Computed values

Task: estimate the HSE06 result for Al on Si's site next to O on N's site in Si2N2O in Cmc21 (remark: the host may rearrange around Al_Si–O_N(-2); shallow levels aren't counted).
Answer: lowest stable net charge -2 e

Q: What does r2SCAN+rVV10 give for the (11-20) surface of CdRb₄Br₆ in R-3c (outermost layer 2 Rb, subsurface 2 Br, from the bulk band edges)?
A: The electron affinity χ is 2.03 eV.

Q: What does HSE06 give for O vacancy in C4H8Li2O8 in P-1 (site 2i at 0.47 0.02 0.72)?
A: The ε(+2/+1) − E_v is 0.36 eV, the E_c − ε(+2/+1) is 6.09 eV, the ε(+1/0) − E_v is 0.76 eV and the E_c − ε(+1/0) is 5.69 eV.

Q: What does r2SCAN+rVV10 with HSE06 band edges give for F incorporated on the Te sublattice in AlMg₂AgTe₄ in I-42m?
A: The PL band width W(300 K) for electron capture by the 0 state is 0.40 eV.